DFT results

Formula; Functional; Remark; Result
lone W atom adsorbed on Cu(100) with both in-plane lattice constants expanded by 1.5%; transition-state theory on RPBE with r2SCAN+rVV10's prefactor; "not checked against measurements; functionals disagree on its spin"; "rate per path of hopping in the easiest direction (25 °C) 4.8 s⁻¹; rate per path of hopping in the easiest direction (100 °C) 1100 s⁻¹; rate per path of hopping in the easiest direction (250 °C) 520000 s⁻¹; rate per path of hopping in the easiest direction (400 °C) 1.6e+07 s⁻¹"
magnesium adatom on molybdenum (110); transition-state theory on r2SCAN+rVV10; this method missed its lab check on barriers; "rate per path of hopping in the easiest direction (25 °C) 1.4e+09 s⁻¹; rate per path of hopping in the easiest direction (100 °C) 6.3e+09 s⁻¹; rate per path of hopping in the easiest direction (250 °C) 3.6e+10 s⁻¹; rate per path of hopping in the easiest direction (400 °C) 9.5e+10 s⁻¹"
lone Cu atom adsorbed on Ru(0001) with both in-plane lattice constants expanded by 3%; transition-state theory on RPBE with r2SCAN+rVV10's prefactor; not checked against measurements; "rate per path of hopping in the easiest direction (25 °C) 2.4e+10 s⁻¹; rate per path of hopping in the easiest direction (100 °C) 6e+10 s⁻¹"
lone Ru atom adsorbed on W(110) with both in-plane lattice constants expanded by 1.5%; transition-state theory on r2SCAN+rVV10; not checked against measurements; "rate per path of hopping in the easiest direction (25 °C) 0.0039 s⁻¹; rate per path of hopping in the easiest direction (100 °C) 3.4 s⁻¹; rate per path of hopping in the easiest direction (250 °C) 7600 s⁻¹; rate per path of hopping in the easiest direction (400 °C) 550000 s⁻¹"
carbon adatom on cobalt (0001); transition-state theory on r2SCAN+rVV10 with RPBE's prefactor; "this method missed its lab check on barriers; only a scale, as the barrier is under 3 kT"; rate per path of hopping in the easiest direction (400 °C) 7.7e+11 s⁻¹